DFT results

compound	symmetry	case	functional	result
Y4Mg3Ir2	P2/m	(20-1) surface	LDA	vacuum work function 3.04 eV
Zn3TeS2	Fdd2, no. 43	-	r2SCAN+rVV10	crystallographic density Dx 4.88 g/cc; energy above the convex hull of competing phases 42 meV/atom; atomization energy per atom 3.07 eV/atom
Zn(N3)2	C2	-	r2SCAN+rVV10	theoretical VBM–CBM gap 3.85 eV
In5Te3 (112) surface	Cmcm, no. 63	-	r2SCAN+rVV10	vacuum work function 4.47 eV